Within LDA + Kubo-Greenwood on PBEsol geometries, a random distribution of S on the Al sublattice of RuAl in Pm-3m (6% of Al sites, equivalent to 2.8 per 100 total lattice sites, no thermal vibrations, isotropic average) (remark: not checked against measurements) is found to have an electrical resistivity in the T → 0 limit of 9.2 μΩ cm and a specific residual resistivity of the defects ρ0/c of 3.3 μΩ cm per % of sites.
A random distribution of H on the C sublattice of TiC in Fm-3m (6% of C sites, equivalent to 2.9 per 100 total lattice sites, no thermal vibrations, isotropic average) was studied in PBEsol + Kubo-Greenwood (remark: not checked against measurements), where its electrical resistivity in the T → 0 limit equals 163 μΩ cm and its specific residual resistivity of the defects ρ0/c equals 57 μΩ cm per % of sites.
O atoms randomly occupying interstitial sites in Al in Fm-3m (N_defects/N_sites = 12.0/100, static ions, directional average) was studied in PBEsol + Kubo-Greenwood (remark: not checked against measurements), where its electrical resistivity in the T → 0 limit equals 33.4 μΩ cm and its specific residual resistivity of the defects ρ0/c equals 2.8 μΩ cm per % of sites.
A random distribution of Ni on the Al sublattice of NiAl in Pm-3m (12% of Al sites, equivalent to 6.1 per 100 total lattice sites, no thermal vibrations, isotropic average) was studied in r2SCAN + Kubo-Greenwood on PBEsol geometries (remark: not checked against measurements), where its electrical resistivity in the T → 0 limit equals 18.9 μΩ cm and its specific residual resistivity of the defects ρ0/c equals 3.1 μΩ cm per % of sites.